Simulation summary

[hybrid DFT (HSE06)] SnPbF6 [No. 148]: calculated E_gap = 6.71 eV
[DFT (r2SCAN)] CuMgAs [No. 129]: magnetic moment per atom = 0.00 μB per atom
[hybrid DFT (HSE06)] GaSbO4 [No. 65]: calculated minimum direct band gap = 2.68 eV
[r2SCAN+rVV10] TiLa3Sb5 [No. 193], (11-22) face: work function = 4.06 eV